Simulation summary

PET-OMAD-S (machine-learned potential) predicts that L12 Pd3Au has a bulk modulus of 173 GPa. PET-OMAD-S (machine-learned potential) predicts that AlB2-type LuB2 has a bulk modulus of 178 GPa. PBEsol predicts that NbWAlC [P6_3mc] has a bulk modulus of 206 GPa. PET-OMAD-S (machine-learned potential) predicts that TlGaPAs [R3m] has a bulk modulus of 58 GPa.